Simulation summary

α-cristobalite SiO2 (101) with silanol number αOH = 4.9 nm⁻² (single silanols), Cu atom (in CuH3N2; bonded to N, and to O of the surface) of the adsorbed product of the step O-Cu(hfac)* + N2H4 → O-Cu(NHNH2)* + Hhfac (earlier: Cu(hfac)2 binds at O-H and loses hfac as Hhfac), surface concentration Γ = 0.61 nm⁻² / HSE06 ΔSCF on r²SCAN+rVV10 geometries (remark: its lab check passed, but had no case like this; its calibration, in a metal, may not carry over; the product may have lower forms; less sure for a transition metal in a compound) / EB(Cu 2p3/2) (adsorbate-free surface E_vac = 0, calibrated to one experimental line): 939.22 eV